Computed values

- the reaction HCl* → Cl* + H* on Al-terminated θ-CuAl2(001) precovered with 5.5 Cl per nm², 1.46 nm² cell: r²SCAN+rVV10//rev-vdW-DF2 (remark: the same calculation in rev-vdW-DF2 missed its lab check on clean surfaces' barriers; the clean surface's value is doubtful) energy of the transition state less that on the clean surface, both relative to the gas 0.37 eV
- Ga2O3 in the amorphous state, O atom (bonded to 3 Ga; 2.81 Å from the defect) (the higher in coupling of 2 such) at interstitial H (charge -1; as H on metal; nearest metals Ga at 1.6 Å, Ga at 2.2 Å, Ga at 2.5 Å, Ga at 2.6 Å and Ga at 3.2 Å): LAK on r²SCAN geometries (remark: such values missed their lab check; a learned potential made the glass; usually not the lowest form at this charge; includes a lasting rearrangement of the glass) quadrupole coupling C_Q of ¹⁷O 5.71 MHz
- OH-terminated amorphous Al2O3 (7.2 OH nm⁻²), reaction O-H* + CoCp2 → O-Co(C5H5)* + CpH (CoCp2 = bis(cyclopentadienyl)cobalt), surface cell area 1.11 nm²: r²SCAN+rVV10 (remark: not checked against measurements; its electronic state is in doubt; one patch of a glass that a learned potential made; the slab has a lower form) reaction energy (from the separated reactants to the separated products) 0.87 eV, desorption energy of the gaseous product 0.92 eV
- a-InGaZnO4 obtained at a quenching rate of 3 K ps⁻¹, Ga atom (neighbours O at 1.88, 1.89, 1.92, 1.98 and 2.08 Å; nearest metal Zn at 2.87 Å), undefected host, quenched structure no. 1: r²SCAN ΔSCF (remark: not checked against measurements; a learned potential made the glass) core-level Ga 2p binding-energy shift (relative to its element's mean in the defect-free film) 0.03 eV
- H-elimination step cyclo[C(C)CHCHCHCH]* → cyclo[C(C)CCHCHCH]* + H* on an Ir(111) slab: harmonic transition-state theory on r²SCAN+rVV10//rev-vdW-DF2 (remark: the same calculation in rev-vdW-DF2 missed its lab check on barriers) log10 of the forward rate constant in s⁻¹ (200 °C) 4.2, log10 of the forward rate constant in s⁻¹ (300 °C) 5.9, log10 of the forward rate constant in s⁻¹ (400 °C) 7.1, log10 of the backward rate constant in s⁻¹ (300 °C, per site at unit coverages) 7.1
- 4H-SiC in P63mc, Cl on C's site next to a vacancy of C, on the hexagonal site of C and the hexagonal site of C, net spin 1 μB at charge +2 and 0 μB at charge +1, in a metastable form at charge +2: HISS + one-dimensional multiphonon theory with HSE06 coupling (remark: such values missed their lab check badly, and real capture can be far faster) direct multiphonon capture cross-section at 300 K (hole capture at charge +1) 1e-21 cm²
- the reaction Ru(cymene)(tmm)* + O* → Ru(CH2C(CH)CH2)(cymene)* + OH* on Ru(0001), cymene: p-cymene, tmm: trimethylenemethane: rev-vdW-DF2 (remark: this method puts whole depositions too far uphill) reaction energy (each species adsorbed separately) -2.17 eV
- gaseous TiF3, 10 Pa in 100 Pa of N2: unimolecular rate theory on ωB97M-V//PBE0-D3(BJ) (remark: this method missed its lab check on main-group rates) log10 of an upper bound on the total one-step unimolecular decomposition rate in s⁻¹ (100 °C) -70.3, log10 of an upper bound on the total one-step unimolecular decomposition rate in s⁻¹ (200 °C) -52.6, log10 of an upper bound on the total one-step unimolecular decomposition rate in s⁻¹ (300 °C) -41.1, log10 of an upper bound on the total one-step unimolecular decomposition rate in s⁻¹ (400 °C) -33.1
- a free-standing (112) film of 8 cation layers cut from tetragonal (P42/nmc) HfO2, indexed on a 3.6 × 3.6 × 5.2 Å cell, in-plane lattice relaxed, with areas as cut, bare: r²SCAN+rVV10 (remark: this method missed its lab check; the film left that phase as it relaxed, and what it became depends on the search) change from the bulk in the spacing between cation layers 1 and 2 (counted from the surface, mean of both faces) -11.2 %, change from the bulk in the spacing between cation layers 2 and 3 (counted from the surface, mean of both faces) 9.2 %, change from the bulk in the spacing between cation layers 3 and 4 (counted from the surface, mean of both faces) 9.7 %, change from the bulk in the spacing between cation layers 4 and 5 (counted from the surface, mean of both faces) 5.4 %
- a-InGaZnO (In:Ga:Zn = 2:3:1), In atom (bonded to 6 O; 3.54 Å from the defect) at an O vacancy (charge +2; the missing O was bonded to 2 In, 1 Ga and 1 Zn; nearest metals Ga at 1.7 Å, Zn at 2.1 Å, In at 2.4 Å, In at 2.5 Å and In at 3.5 Å): DFT-r2SCAN (remark: not checked against measurements; a learned potential made the glass; includes a lasting rearrangement of the glass; without the cell's charged background, about 0.2 eV higher per unit of positive charge; with the core hole its sign may differ) initial-state In 1s binding-energy shift (relative to its element's mean in the defect-free film) -0.39 eV, initial-state In 1s binding-energy shift (relative to the same atom without the defect) 0.00 eV
- the aqueous equilibrium [VOF3(OH)(H2O)]⁻ + HF ⇌ [VOF4(H2O)]⁻ + H2O: LC-ωPBE-D3(BJ)/SMD//B3LYP-D4 with no outer waters (remark: not checked against measurements, and ωB97M-V/SMD's mean absolute error on binding constants is 8.1 log units) log10 of the equilibrium constant at 25 °C 7.6
- Hf-doped InGaZnO4 (R3m, 11.1% of Zn sites substituted, 1.4×10²¹ cm⁻³), crystal with separate Ga and Zn layers, neutral dopants in a periodic supercell, undoped r2SCAN lattice parameters, without SOC: HSE06 on r²SCAN geometries (remark: not checked against measurements) shift of the valence band edge on doping (aligned at the host's cores) -0.194 eV, spectral weight kept by the valence band edge 57 %, share of the valence band edge on Hf 0.2 %, shift of the conduction band edge on doping (aligned at the host's cores) -0.310 eV, spectral weight kept by the conduction band edge 99 %, share of the conduction band edge on Hf 1.0 %
- one Ni adatom on freestanding monolayer h-BN with a ring vacancy of six atoms whose 6 edge atoms each bear one H: r²SCAN+rVV10 (remark: not checked against measurements; the atom pulls one of the sheet's from its place; leaving the opening costs more) barrier to pass through the sheet from where it lands 0.65 eV
- an O vacancy near the interface of Al2O3 on 4H-SiC(0001), 0.5 Å into the amorphous Al2O3 from interface 2, the C face, (000-1), of 4H-SiC against Al2O3, at a site bonded to 1 Al + 1 C: TASK (remark: one site in one model; includes a wider rearrangement of the stack; the carrier is trapped on other atoms nearby; not converged with the cell's size; the same calculation in HSE06 missed its lab check) effective correlation energy U (charge 0) 1.43 eV, effective correlation energy U (charge -1) -0.29 eV
- yttrium-doped wurtzite Al0.83Sc0.17N (12.5% of cation sites), 0 GPa, Al34Sc8Y6N48 quasirandom supercell, single configuration: r²SCAN+rVV10 mean Bader charge of Al 2.49 e, mean Bader charge of Y 1.96 e, mean Bader charge of Sc 1.88 e, mean Bader charge of N -2.32 e
- gaseous IrCl2Br2⁺, singlet, cation of: dibromodichloroiridium: ωB97M-V//ωB97X-D3(BJ) electronic energy of the triplet relative to the singlet 0.40 eV